At the r2SCAN shifted to the HSE06 gap level, Ca2Ag3F7 (Cmc2_1) shows a refractive index at 589 nm for light polarized along a of 1.61, a RI at 589 nm (along b) of 1.64 and a refractive index along the c axis at 589 nm of 1.62. At the r²SCAN level, cubic double perovskite Ba2BiSbO6 shows an electron occupation of the 5s subshell per antimony atom of 0.7, a barycentre of the filled part of the Sb 5s band referenced to the valence band edge Ev of -8.47 eV, an electron occupation of the 5p subshell per antimony atom of 1.1, a barycentre of the filled part of the Sb 5p band referenced to the valence band edge Ev of -5.19 eV, an electron occupation of the 2p subshell per oxygen atom of 5.2 and a barycentre of the filled part of the O 2p band referenced to the valence band edge Ev of -2.90 eV. According to r²SCAN, Ta2VPt (P42/mmc) has a net magnetization of 0.00 μ_B/atom. According to r2SCAN+rVV10, HgGaSbTe (R3m) has an orbital-resolved DOS at EF for Hg 5d (eV⁻¹ per Hg atom) of 0.00, an orbital-resolved DOS at EF for Ga 4s (eV⁻¹ per Ga atom) of 0.00, an orbital-resolved DOS at EF for Ga 4p (eV⁻¹ per Ga atom) of 0.00, an orbital-resolved DOS at EF for Sb 5s (eV⁻¹ per Sb atom) of 0.00, an orbital-resolved DOS at EF for Sb 5p (eV⁻¹ per Sb atom) of 0.003 and an orbital-resolved DOS at EF for Te 5s (eV⁻¹ per Te atom) of 0.00.